DFT results

crystal	space group	system	theory	result
Ag2CuIn	Pmm2	-	PBE+SOC	density of states within about 0.2 eV of the Fermi level 0.336 states/eV per atom
silver lithium oxide (AgLi₇O₄)	#10	-	DFT (PBEsol)	density 2.463 g/cm³; mean distance to the nearest neighbour 1.815 Å; lattice constant a 4.600 Å; lattice constant b 5.704 Å; lattice constant c 5.665 Å; β of the conventional cell 90.43 °
iron selenide	#67	under biaxial strain of -1.2% in the (001) plane	rev-vdW-DF2	magnetic moment 0.0 μB per atom
Ti-Ir-Au compound Ti₆IrAu	#200	+3% uniaxial strain parallel to [001]	PET-MAD-S 1.6 (machine-learned potential)	volume 16 Å³ per atom
Mo5Ge3	I4/mcm	-	DFT (PBEsol)	formation energy -0.2 eV per atom
CGeSnTa	#156	-	DFT (PBEsol)	density of states within about 0.2 eV of the Fermi level 0.646 states/eV per atom
GeMgO₃Zn	#156	-	PBE0	calculated smallest direct gap 2.646 eV
scandium tantalate	#4	-0.5% uniaxial strain parallel to [100]	DFT (PBE)	lattice constant a 5.033 Å; lattice constant b 5.104 Å; lattice constant c 5.280 Å; density 7.198 g/cm³; mean distance to the nearest neighbour 2.026 Å; shortest distance from O to its first shell of neighbours 1.957 Å